Calculated properties

1. CsRuIrAs₂ (Cccm, #66): r2SCAN mass density 7.87 g cm⁻³, energy relative to competing phases 6 meV atom⁻¹, cohesive energy per atom 4.55 eV atom⁻¹, density of states at the Fermi level 0.16 per eV per atom